Computed values

We ran PET-OMat corrected by r²SCAN+U, by classical dynamics at 300 K on Co₆Zn₂Sr₁₂O₂₅ [#12] and found that its coefficient of linear thermal expansion (CLTE) at 300 K from MD simulations using a DFT-corrected machine-learning potential is 16.9 ppm/°C. When SnHgCa [#186] is calculated with r²SCAN+rVV10, the E_f is -0.63 eV/atom. When the (001) surface of Zn₃MoZr₄ [#123] is calculated with DFT-r2SCAN, the surface energy γ is 1.59 J/m². We ran r²SCAN+rVV10 on arsenopyrite-type RuSbS and found that its volume is 18.3 Å³ per atom. When BiTlS₂ [#166] is calculated with DFT-HSE06, the theoretical minimum direct energy gap is 0.93 eV and the theoretical band-gap energy (incl. SOC) is 0.37 eV. In the lab, it shows a band gap of 0.4 eV. When BiAgS₂ [#166] is calculated with DFT-r2SCAN, the net spin moment is 0.00 Bohr magnetons per atom. We ran r²SCAN+rVV10 on NbTi₄Te₈ [#8] (remark: the magnetic order is undecided) and found that its maximum local magnetic moment is 0.75 μB, its μ0M is 0.09 T, its abs(P(EF)) is 20 % and its ferromagnetic stabilization energy relative to the lowest competing magnetic order is 2 meV per magnetic atom. When Ni₇Ca₂ [#166] is calculated with DFT-r2SCAN, the volume is 13.9 Å³ per atom.